Simulation summary

Calculations on a Na-for-Al substitution (NaAl) in 2H-AlN (charge -1, spin 1/2, about Cs symmetry, nucleus: Na with 4 N at 2.17 to 2.22 Å, part of the defect, 2.22 Å from the atom with the most spin) with r²SCAN on HSE06 geometries yield a ²³Na quadrupolar coupling constant C$_Q$ of 5.76 MHz and a Voronoi atomic spin population ρ of 0.026 electrons.
With HSE06 hybrid DFT, we obtain for the vacancy–Na complex (VMg–NaMg) in rock-salt MgO (charge 0, spin 3/2, about Cs symmetry, nucleus: Na with 6 O at 2.21 to 2.25 Å, part of the defect, 2.25 Å from the atom with the most spin) a ²³Na quadrupolar coupling constant C$_Q$ of -2.20 MHz, an EFG asymmetry (V$_{xx}$ − V$_{yy}$)/V$_{zz}$ of 0.46, a Voronoi atomic spin population ρ of -0.001 electrons, a s contribution to the site's PAW-sphere spin magnetisation of -0.001 electrons and a PAW-sphere p spin population of the atom of -0.001 electrons.